Calculated properties

a-HfSiO<sub>4</sub> covered by largely disordered RuSc, with 7 interfacial O atoms per nm² was studied in r2SCAN (remark: a learned potential made the glass; this method failed its lab check), where its gate electrode EWF equals 3.996 eV.
Hf3Mg on amorphous HfO2 was studied in r2SCAN (remark: a learned potential made the glass; this method failed a lab check: effective work function on HfO₂), where its gate electrode EWF equals 3.389 eV.
a-Al<sub>2</sub>O<sub>3</sub> covered by crystalline Ru<sub>3</sub>Mo, with 2 interfacial O atoms per nm² was studied in r2SCAN (remark: a learned potential made the glass; this method failed its lab check), where its gate electrode EWF equals 4.690 eV.
a-ZrO<sub>2</sub> covered by crystalline Ti<sub>3</sub>Nb, with 7 interfacial O atoms per nm² was studied in r2SCAN (remark: a learned potential made the glass; this method failed its lab check), where its gate electrode EWF equals 3.685 eV.
a-Al<sub>2</sub>O<sub>3</sub> covered by largely disordered RuSr, with 7 interfacial O atoms per nm² was studied in r2SCAN (remark: a learned potential made the glass; this method failed its lab check), where its gate electrode EWF equals 3.247 eV.
Within r2SCAN, a-Al<sub>2</sub>O<sub>3</sub> covered by Ga<sub>3</sub>Ru (remark: a learned potential made the glass; this method failed a lab check: effective work function on HfO₂) is found to have a gate electrode EWF of 3.762 eV.
GaRu on amorphous HfO2 was studied in r2SCAN (remark: a learned potential made the glass; this method failed a lab check: effective work function on HfO₂), where its gate electrode EWF equals 3.965 eV.
Mo3Mn on amorphous ZrO2 was studied in r2SCAN (remark: a learned potential made the glass; this method failed a lab check: effective work function on HfO₂), where its gate electrode EWF equals 4.033 eV.
Within r2SCAN, crystalline Ir3Hf on amorphous HfO2 with 4.5 O/nm² between them (remark: a learned potential made the glass; this method failed its lab check) is found to have a gate electrode EWF of 4.824 eV.
Ir3Lu on amorphous HfO2 was studied in r2SCAN (remark: a learned potential made the glass; this method failed a lab check: effective work function on HfO₂), where its gate electrode EWF equals 4.207 eV.